Simulation summary

PBEsol on HSE06 geometries predicts that an O vacancy (charge 0; 1.2 Å into the amorphous Al2O3 from the interface; nearest its centre are Al at 1.4 Å, Al at 1.5 Å and O at 2.2 Å) in a stack of non-crystalline Al<sub>2</sub>O<sub>3</sub> layer over a non-crystalline InGa<sub>3</sub>Zn<sub>2</sub>O<sub>8</sub> underlayer (remark: atoms' shifts narrowly missed their lab check; one small model of the interface; includes a wider rearrangement of the stack; atoms move off their sites) has a defect-induced Al 2p core-level binding-energy shift without final-state effects, for an individual atom 3.3 Å from the defect centre of 0.53 eV, a defect-induced Ga 2p core-level binding-energy shift without final-state effects, for an individual atom 3.5 Å from the defect centre of -0.09 eV, a defect-induced Zn 2p core-level binding-energy shift without final-state effects, for an individual atom 3.6 Å from the defect centre of -0.08 eV and a defect-induced Al 2p core-level binding-energy shift without final-state effects, for an individual atom 3.6 Å from the defect centre of 0.52 eV.
PBEsol on HSE06 geometries gives a Ge dangling bond (backed by three Ge) with added F (charge 0; 0.1 Å into the amorphous Al2O3 from the interface; nearest its centre are F at 1.0 Å, Ge at 1.0 Å and O at 2.0 Å) in a stack of Al<sub>2</sub>O<sub>3</sub>/Ge(001) interface (remark: atoms' shifts narrowly missed their lab check; one small model of the interface; includes a wider rearrangement of the stack) a defect-induced Al 2p core-level binding-energy shift without final-state effects, for an individual atom 3.2 Å from the defect centre of 0.64 eV, a defect-induced O 1s core-level binding-energy shift without final-state effects, for an individual atom 3.2 Å from the defect centre of -0.02 eV, a defect-induced O 1s XPS binding energy shift in the initial-state approximation for the one atom of the lower-valued of 2 types located 3.5 Å from the center of the defect of -0.74 eV, an initial-state ΔBE(O 1s) due to the defect (single atom, higher ΔBE of 2 site types 3.5 Å from defect center) of -0.42 eV, a defect-induced Al 2p core-level binding-energy shift without final-state effects, for an individual atom 3.6 Å from the defect centre of 0.58 eV and a defect-induced Ge 2p core-level binding-energy shift without final-state effects, for an individual atom 3.7 Å from the defect centre of -0.17 eV.
PBEsol on r2SCAN geometries predicts that N on O's site (2.1 Å into the amorphous Al2O3 from the electrode's outer plane; nearest its centre are N at 0.0 Å, Al at 1.8 Å and Al at 1.9 Å) in a stack of amorphous Al2O3 between TiN(001) electrodes (remark: atoms' shifts narrowly missed their lab check; one small model of the interface; the stack has a lower, rebuilt form) has a defect-induced Al 2p core-level binding-energy shift without final-state effects, for an individual atom 1.8 Å from the defect centre of -0.80 eV, a defect-induced Al 2p XPS binding energy shift in the initial-state approximation for the one atom of the lower-valued of 2 types located 1.9 Å from the center of the defect of -0.59 eV, an initial-state ΔBE(Al 2p) due to the defect (single atom, higher ΔBE of 2 site types 1.9 Å from defect center) of -0.50 eV, a defect-induced Ti 2p core-level binding-energy shift without final-state effects, for an individual atom 2.1 Å from the defect centre of 0.13 eV, a defect-induced O 1s core-level binding-energy shift without final-state effects, for an individual atom 2.6 Å from the defect centre of -0.39 eV and a defect-induced O 1s BE shift without final-state effects (mean of 3 atoms 2.8 Å from the defect center) of -0.21 eV.